Computed values

Within PBE+D3, fluorite CdF2 (pressure: 12 GPa) is found to have an effective mass of electrons of 0.38 m_0. Measurements on CdF2 (Fm-3m) at ambient pressure find an electron mass of 0.4 m_e.